DFT results

Calculations on Ga impurity at the Σ9 (221)[1-10] symmetric tilt grain boundary in face-centered cubic Al (substituting for Al 0.6 Å from the boundary plane, one solute atom per 0.96 nm²) with r2SCAN (remark: this method missed its lab check) yield a segregation energy from a substitutional site in bulk Al (negative if bound) of -0.22 eV.